DFT results

With rev-vdW-DF2, we obtain for Si-terminated PtSi(011) with one Pt atom 4.0 Å below the surface replaced by C (C relaxes to an off-site position, axes chosen so that b < a < c) (remark: this method missed its lab check on pure metals) a ΔE_sub for C replacing Pt, with μ(C) = E(CH₄, gas) − 2 E(H₂, gas) and μ(Pt) = E(solid Pt) per atom of 3.84 eV.
Calculations on an isolated pair of neutral Nb and Re atoms (lowest electronic state found, classical scattering by the repulsive part of the potential, by centre-of-mass energy) with scalar-relativistic ωB97M-V (remark: not checked against measurements) yield a transport cross section at 100 eV of 4.66 Å², a transport cross section at 300 eV of 3.20 Å², a transport cross section at 1000 eV of 1.91 Å² and a transport cross section at 3000 eV of 1.07 Å².
Calculations on the gas-phase reaction MoCl5(AsH3) → MoCl5 + AsH3 with a collision-limit estimate on ωB97M-V//PBE0-D3(BJ) (remark: not checked against measurements) yield an upper-bound log10 k(p→∞) at 200 °C, with k in s⁻¹ of 11.9 and an upper-bound log10 k(p→∞) at 300 °C, with k in s⁻¹ of 12.7.
Calculations on a defect pair of silicon-site magnesium and oxygen-site carbon in α-quartz SiO₂ (charge -1, spin 1/2, about C1 symmetry, nucleus: O with 2 Si at 1.59 to 1.63 Å, 2.87 Å from the atom with the most spin) with DD-PBE0 on HSE06 geometries yield an isotropic ¹⁷O hyperfine constant A_iso of -18.6 MHz, a ¹⁷O anisotropic hfi parameter (A∥ − a)/2 of -2.45 MHz, a nuclear quadrupole coupling constant of ¹⁷O of -5.57 MHz and a Voronoi spin population of the atom of 0.019 electrons.
Calculations on aluminum-site silicon in α-Al₂O₃ (C3-symmetric defect with net charge +1) with RPBE at r2SCAN's lattice yield a mean Si–O distance (defect Si to 3 O neighbours) of 1.770 Å.
With scalar-relativistic r2SCAN, we obtain for the isolated neutral Sr–Te diatomic system (zero of energy at infinitely separated atoms, lowest electronic state obtained) (remark: not checked against measurements) an E_int at R = 0.7 Å of 996.1 eV, an E_int at R = 0.8 Å of 602.8 eV, an E_int at R = 0.9 Å of 379.6 eV, an E_int at R = 1 Å of 250.0 eV, an E_int at R = 1.1 Å of 170.1 eV and an E_int at R = 1.2 Å of 117.9 eV.
With RPBE, we obtain for the Ru(0001)/bcc Ta(110) CSL heterointerface containing N (area per solute 0.76 nm², surface cell ratio 6:5, relative rotation 19.5°, residual Ta strain 0.2% / -1.8%) (remark: not checked against measurements; an idealized interface, with no sites tried inside the Ta) an E_seg at the most stable segregation site, relative to an interstitial site in bulk Ru (negative if bound) of -3.52 eV.
With RPBE//rev-vdW-DF2, we obtain for W(N(CH3)2)2 adsorbed on W(110) (remark: the same calculation in rev-vdW-DF2 missed its lab check) a ΔE_f [W(s), CH₄(g), NH₃(g), H₂(g) reference] of 3.90 eV.
Calculations on hafnium-site osmium in monoclinic HfO₂ (M_tot = 2 μ_B at q = 0, M_tot = 1 μ_B at q = -1) with DFT-r2SCAN (remark: such barriers missed their lab check, and real ones can be far lower) yield a classical barrier for electron capture at charge state 0 (configuration-coordinate diagram) of 0.32 eV and a Marcus electron-capture barrier, q = 0 of 0.29 eV.
Calculations on the step in which adsorbed CH₃CH(CH)NCHCNC(CH₂)CH₂ and adsorbed O react to give adsorbed CH₃CH(C)NCHCNC(CH₂)CH₂ and adsorbed OH on Ni(111) with RPBE//rev-vdW-DF2 yield an activation energy relative to the separately adsorbed reactants of 1.34 eV.
With ωB97X-D3(BJ), we obtain for the gas-phase formation of HfHF₃ and SiHCl₂F from HfF₄ and SiH₂Cl₂ via ligand exchange an entropy of reaction at 298 K and 1 bar of 15.0 J/(mol K) and a zero-point vibrational energy contribution to the heat of reaction of -2.6 kJ mol⁻¹.
With DD-PBE0 on HSE06 geometries, we obtain for a vacancy of Ga next to a vacancy of N in wurtzite GaN (P63mc) (charge -1, spin 1/2, about C1 symmetry, nucleus: N with 3 Ga at 1.92 to 1.93 Å, with the most spin) an isotropic ¹⁴N hfcc of 33.8 MHz, a dipolar hyperfine coupling T of ¹⁴N (A∥ = A_iso + 2T) of 37.3 MHz, a C_Q(¹⁴N) of 3.96 MHz and a Voronoi spin population of the atom of 0.814 electrons.
Calculations on beta-brass (CuZn) (Pm-3m) with DFT-PBEsol (remark: not checked against measurements) yield a Drude plasma frequency squared, (ħω_p,D)² of 94.8 eV².
With rev-vdW-DF2, we obtain for the MoF₅ adsorbate on Mo(111) (remark: some starts fell apart, so it may be short-lived) a shortest bond from adsorbate Mo to surface Mo of 2.70 Å, a shortest F-Mo distance (adsorbate F, surface Mo) of 2.04 Å and a longest Mo–F bond in the adsorbed species of 2.18 Å.
With r2SCAN+rVV10, we obtain for a regular Ga-O bond near the interface of amorphous Al2O3 on amorphous InGa3Zn2O8 (1.3 Å into the amorphous Al2O3 from interface 1, total charge 0, reaction: among the atoms of Ga-O + H2, a step that breaks H-H and forms O-H and Al-H) (remark: one path at one site in one model; not checked against measurements) a relative energy of the initial state (zero: separated neutral site and H₂ gas molecule) of 0.90 eV and a relative energy of the final state (zero: separated neutral site and H₂ gas molecule) of 1.82 eV.
With rev-vdW-DF2, we obtain for the reaction Rh(acac)3* → Rh(acac)2* + acac* on Rh(111) precovered with 5.1 O per nm² (1.57 nm² cell, acac: acetylacetonate) (remark: this method missed its lab check on clean surfaces' barriers; any barrier to entering the layer is left out; DFT didn't follow the whole path) a transition-state level on the energy profile, with the gas-phase reactant as zero of -0.47 eV.
With scalar-relativistic Hartree-Fock, we obtain for the isolated neutral Ga–Lu diatomic system (zero of energy at infinitely separated atoms, lowest electronic state obtained) (remark: not checked against measurements) an E_int at R = 2.4 Å of -0.302 eV.
Calculations on interstitial C in β-Ga2O3 (C2/m) (net spin 1 μB at charge -1 and 0 μB at charge -2) with HISS (remark: this method missed its lab check) yield a (-/2-) charge transition level above the VBM of 4.41 eV and a (-/2-) charge transition level below the CBM of 0.98 eV.
With RPBE on rescaled r2SCAN geometries, we obtain for an unsupported (111) film with a thickness of 0.42 nm, made of cubic RuSi (Pm3̄m) (5-atomic-layer slab with two Si-terminated surfaces) a Fermi-level DOS per atom of 0.494 states/(eV atom).
Calculations on the etch step (*Si)SiF3 → *SiF + SiF2(g) (SiF2 leaving; once the site has reacted with 2 F2) on F-terminated Si(110) (one F per surface Si atom) (computational cell spanning 1.25 nm² in the surface plane) with r2SCAN+rVV10 (remark: this method missed its lab check on barriers; may include the relief of strain in an etched pit) yield an E_a,rev (from adsorbed products) of 0.53 eV.
With DFT-r2SCAN, we obtain for an O atom (bonded to 2 Ga and 1 Zn; 2.78 Å from the defect) at an O vacancy (charge +2; the missing O was bonded to 2 Ga and 1 Zn; nearest metals Ga at 2.2 Å, Zn at 2.3 Å, Ga at 2.6 Å, Zn at 3.0 Å and Ga at 3.3 Å) in underdense amorphous InGaZnO₄ of density 5.24 g/cm³ (remark: not checked against measurements; a learned potential made the glass; the structure isn't a minimum in HSE06; includes a lasting rearrangement of the glass; without the cell's charged background, about 0.2 eV higher per unit of positive charge; with the core hole its sign may differ) an initial-state O 1s core-level binding energy shift relative to the O average in the defect-free film of 0.16 eV and an initial-state contribution to the O 1s binding energy shift, referenced to the same atom with no defect present of -0.04 eV.
Calculations on the reaction SnCl2(g) + H* → SnHCl2* (insertion in a surface bond) at a surface Ge atom next to Si on hydrogen-terminated Si(001)-2×1 surface (calculated in a cell of 2.36 square nanometers) with transition-state theory on rev-vdW-DF2//r2SCAN+rVV10 (remark: not checked against measurements) yield a log_10 r for barrier crossing from the gas phase (r in s⁻¹ per unoccupied site, p = 1 Torr, T = 400 °C) of -4.7, a log_10 r for barrier crossing from the gas phase (r in s⁻¹ per unoccupied site, p = 1 Torr, T = 600 °C) of -3.2, a log_10 r for barrier crossing from the gas phase (r in s⁻¹ per unoccupied site, p = 1 Torr, T = 800 °C) of -2.2, a log_10 r for barrier crossing from the gas phase (r in s⁻¹ per unoccupied site, p = 1 Torr, T = 1000 °C) of -1.5, a base-10 logarithm of the forward reaction rate constant (s⁻¹) from the adsorbed complex at 400 °C of 2.4 and a base-10 logarithm of the forward reaction rate constant (s⁻¹) from the adsorbed complex at 600 °C of 4.7.
With CCSD(T)//ωB97X-D3(BJ), we obtain for the gas-phase dissociative ionization e⁻ + SeBr(NH2) → Se(NH2)⁺ + Br + 2 e⁻ (remark: not checked against measurements) a thermodynamic energy threshold E_thr at 0 K of 10.55 eV.
With RPBE//rev-vdW-DF2, we obtain for N(CH₃)₂ on Al-terminated γ-TiAl(110) (remark: the same calculation in rev-vdW-DF2 missed its lab check) a reaction energy to form it from the gases CH₄, NH₃ and H₂ of 1.96 eV.